Computed values

Task: estimate the r2SCAN+rVV10 result for the (100) surface of Fe3Ni2 [Pmna] (8.0 Å film).
Answer: net spin moment 2.0 μB per atom

Task: estimate the PBEsol+SOC result for Ga₄Cr₂Sc [I4/mmm].
Answer: net spin moment 0.1 μB per atom

Q: What does DFT-LDA give for the (100) surface of Ti2Pt3Zn [C2/m] (8.2 Å film)?
A: The net spin moment is 0.0 μB per atom.

Task: estimate the TASK result for the (001) surface plane of FeYF₆ [Fm-3m] (12.3 Å thick film).
Answer: net spin moment 0.6 μB per atom

Task: estimate the mBEEF result for the (110) surface plane of AgCoHf₄ [P4/mmm] (6.7 Å thick film).
Answer: net spin moment 0.3 μB per atom

Q: What does WC give for Pt₂NiCo [P-1]?
A: The net spin moment is 0.8 μB per atom.

Task: estimate the BEEF-vdW result for Mn₂MoB₄ [Immm].
Answer: net spin moment 0.5 μB per atom

Q: What does GGA-PBEsol give for CoPd2CuO [P4/mmm]?
A: The net spin moment is 0.3 μB per atom.